Computed values

Within DFT (r2SCAN), the (010) surface plane of TiGeSi (P21/c, no. 14) (4.9 Å film) (remark: doubtful: it includes the strain energy of another functional's geometry) is found to have an E_surf of 1.74 J/m2.